Q: What does r2SCAN meta-GGA give for interstitial Zn in zinc-blende GaAs (space group F-43m) (charge +2)?
A: The distance from Zn to As (the 4 nearest As) is 2.51 Å, the stretching force constant between Zn and As (the 4 nearest As) is 3.2 eV/Å², the distance from Zn to Ga (the 6 nearest Ga) is 2.94 Å and the stretching force constant between Zn and Ga (the 6 nearest Ga) is 1.4 eV/Å².